Formula; Symmetry; Case; Theory; Remark; Result
Rh(CH2CHCH2)(CO)2* → Rh(CH2CHCH)(CO)2* + H* on Rh(211) already carrying 1.9 × 10¹⁴ CH2CHCH2/cm²; -; A = 1.07 nm²; harmonic transition-state theory on r2SCAN+rVV10//rev-vdW-DF2; "the same calculation in rev-vdW-DF2 missed its lab check on clean surfaces' barriers; the layer rearranges into a higher form than its reference, and a lower one may exist; the slab's lower magnetic state isn't used; may be too fast, as any rise to the separated fragments isn't counted"; "log10 of the forward rate constant in s⁻¹ (200 °C) 10.6; log10 of the forward rate constant in s⁻¹ (300 °C) 10.9; log10 of the forward rate constant in s⁻¹ (400 °C) 11.2"
rutile tin dioxide; P42/mnm; Ta_Sn–V_Sn, most stable configuration on the diffusion path; DFT-PBEsol; not checked against measurements; "relaxation volume (charge -3, Fermi level at the valence band top) 6.9 Å³; relaxation volume (charge -3, Fermi level at the conduction band bottom) -18.9 Å³"
amorphous 1:4:1 indium-gallium-zinc oxide; -; "Ga atom (with a share of the trapped electrons; neighbours O at 1.96, 1.96 and 1.96 Å; nearest metal In at 2.67 Å; 1.53 Å from the defect) at an O vacancy with one H 2.0 Å away (charge -1; as H on metal; the missing O was bonded to 1 In and 2 Ga; the metals nearest to the vacant site are Ga at 1.5 Å, In at 1.6 Å, Ga at 2.3 Å, Ga at 3.3 Å and Zn at 3.6 Å)"; DFT-r2SCAN; "such values missed their lab check; a learned potential made the glass; metals trap two of the electrons, and in HSE06 such forms are almost never as stable as charge +1"; "quadrupole coupling C_Q of ⁷¹Ga -16.9 MHz; field-gradient asymmetry η 0.31"
HfF4(100); -; ligand transfer F* + Si(CH3)3(NMe2) → NMe2* + SiF(CH3)3, which hands NMe2 to a top Hf atom (originally bonded to 6 F), 1.52 nm² cell; rev-vdW-DF2//r2SCAN+rVV10; not checked against measurements; "adsorption energy before reaction (negative if bound) -1.45 eV; reaction energy (from the separated reactants to the separated products) -0.27 eV; reaction energy (from the separated reactants to the adsorbed products, before desorption) -0.85 eV; desorption energy of the gaseous product 0.58 eV"
monoclinic hafnia; -; Si_Hf–Ti_Hf, charge +1, spin 1/2, about C1 symmetry, nucleus: O with 3 Hf at 2.04 to 2.14 Å, 4.8 Å from the atom with the most spin; r2SCAN on HSE06 geometries; "a lower, rearranged state exists; in a test radical the isotropic part was over 25% off the all-electron value"; "isotropic ¹⁷O hyperfine coupling a -6.93 MHz; axial ¹⁷O hyperfine coupling b (A∥ = a + 2b) -5.67 MHz"
Σ7 (321)[-111] symmetric tilt grain boundary in fcc Cu; -; tensile test perpendicular to the GB plane at 0 K with fixed in-plane lattice parameters, 50-site bicrystal 4.4 Å wide at its narrowest, GBs 12 Å apart, E_cut = 450 eV; DFT-r2SCAN; -; "mean lateral stress (at the highest normal stress, tension positive) 9.8 GPa; shear stress on the boundary plane (at the highest normal stress) 0.2 GPa"
gas-phase reaction Sc(NH2)2Br + NH3 → Sc(NH2)3 + HBr; -; -; ωB97M-V//ωB97X-D3(BJ); this method missed its lab check on transition metals' reaction enthalpies; "reaction enthalpy at 298 K 124.3 kJ/mol; Gibbs energy of reaction at 100 °C and 1 bar 126.7 kJ/mol; Gibbs energy of reaction at 200 °C and 1 bar 126.7 kJ/mol; Gibbs energy of reaction at 300 °C and 1 bar 126.5 kJ/mol; Gibbs energy of reaction at 400 °C and 1 bar 126.0 kJ/mol"
SiHI2 adsorbed on Si-terminated NbSi2(10-12) precovered with 5.2 I per nm²; -; 1.53 nm² cell; RPBE//rev-vdW-DF2; "the same calculation in rev-vdW-DF2 missed its lab check on clean surfaces; the surface itself rearranges"; formation energy (against HI(g), SiH4(g) and H2(g)) -0.55 eV